Simulation summary

MoSSe, 2D sheet, +1% biaxial strain in its plane by hybrid DFT (HSE06) (remark: doubtful) → IP 6.4 eV
ordered W0.5Mo0.5SSe (P-6m2), +1% biaxial strain in the (0001) plane, other dimensions held by PBE+D3(BJ) → min. optical phonon freq. at Γ (imag. as negative) 28.15 cm⁻¹
silver tetrafluoroborate (Cmcm) by DFT (PBE) (remark: doubtful: it includes the strain energy of another functional's geometry) → enthalpy of formation -2.2 eV per atom
SnTi3Te8 (P-4) by DFT (PBEsol) → average volume per atom 27 Å³/atom
Rb4CuPBr3 (P-6m2) by DFT (PBE) → magnetic moment 0.0 Bohr magnetons per atom
ordered CsPbCl0.5Br2.5 (Fmm2), -2.4% biaxial strain in the (010) plane by DFT (PBEsol) → average volume per atom 37 Å³/atom
Mg4SnZnO6 (P2/m), at 6 GPa by HSE06@PBE → calculated band gap 1.3 eV
WMo (Cmme) by DFT (r2SCAN) → average volume per atom 16 Å³/atom